Calculated properties

| Crystal | System | Method | Remark | Result |
|---|---|---|---|---|
| free-standing HfO2 slab (parent phase: monoclinic P21/c, orientation: (-111), cation layers: 6) | bare, doped with 1 Ti for Hf per 44 Å² cell, dopants in the middle layers | LDA on r2SCAN+rVV10 geometries | not checked against measurements | ΔE_sol (host + rutile TiO2 → doped host + monoclinic HfO2) 0.340 eV per Ti; abs. change in face-to-face E_vac offset (doped vs. undoped) 0.10 eV |
| a free-standing (-111) film of 6 cation layers cut from monoclinic (P21/c) Hf0.5Zr0.5O2 | Hf and Zr in alternate planes, bare, doped with 1 Ti for Hf per 44 Å² cell, dopants in the outermost cation layer | one-shot HSE06 on r2SCAN+rVV10 orbitals and geometries | not checked against measurements | ΔE_sol (host + rutile TiO2 → doped host + monoclinic HfO2) 0.114 eV per Ti |
| a free-standing (100) film of 6 cation layers cut from polar orthorhombic (Pca21) ZrO2 | polar axis c, 1×2 cell, bare, doped with 1 Ti for Zr per 51 Å² cell, dopants in the middle layers | PBEsol on r2SCAN+rVV10 geometries | not checked against measurements; includes the doped film's leaving its phase | ΔE_sol (host + rutile TiO2 → doped host + monoclinic ZrO2) -0.417 eV per Ti; abs. change in face-to-face E_vac offset (doped vs. undoped) 0.05 eV |